DFT results

ordered Ba₀.₅Sr₀.₅Hf₀.₅Ti₀.₅O₃ (Pmmm, No. 47) by B3LYP (remark: doubtful: it includes the strain energy of another functional's geometry) -> energy of mixing from BaSrHf2O6 and BaSrTi2O6 in the Cmmm structure 10.79 meV/atom